Computed values

Formula; Space group; Method; Enthalpy of mixing ΔH_mix from the Fmm2 end members Cu2CdGeS2Se2 and Ag2CdGeS2Se2 [meV per atom]
CdAgCuGeS2Se2; C2; DFT (r2SCAN); 0.588